Computed values

When CdTe, doped with 10^16.5 cm⁻³ Na, grown at 450 °C with anion share 1 is calculated with VASP (PBEsol with hybrid band edges), the log₁₀ of the valence-band hole concentration in cm⁻³ is 15.28, the acceptor ionization energy EA is 0.0498 eV and the log10 of the compensating charge density in cm⁻³ is 16.17.
When N-wollastonite (YSiO2N) (C2/c) is calculated with r²SCAN, the enthalpy of formation is -2.88 eV per atom.
We ran HSE06 on spinel Y2MgTe4 and found that its calculated Eg is 1.30 eV.
We ran r²SCAN on orthorhombic Li2SnPoO6 (Pnn2) and found that its calculated density is 6.25 g cm⁻³, its energy relative to competing phases is 39 meV/atom and its cohesion energy is 4.09 eV per atom.
When ThRu (Pm-3m) is calculated with r²SCAN+rVV10, the largest site-resolved magnetic moment is 0.42 μ_B, the saturation magnetization is 0.00 T, the Fermi-level spin polarization magnitude is 0.0 % and the energy of the lowest non-ferromagnetic order relative to the ferromagnetic state is -12 meV per magnetic atom.
When the (10-10) surface plane of CaCu5-type GdCu5 is calculated with PET-MAD, the energy of the NH3 dissociation transition state, optimised and evaluated with a machine-learned interatomic potential is -0.28 eV, the adsorption energy of intact NH3 from a machine-learned potential, with geometries optimized by the same potential is -1.03 eV and the MLIP energy of adjacent coadsorbed NH3 fragments (MLIP-relaxed structures) is -2.04 eV.
We ran r²SCAN+rVV10 on monoclinic BaGa2SiTe6 (C2/c) (no spin) and found that its calculated density is 5.07 g cm⁻³ and its cohesion energy is 3.46 eV per atom.
We ran r²SCAN on monoclinic Pt3Si and found that its net spin moment is 0.00 μ_B/atom.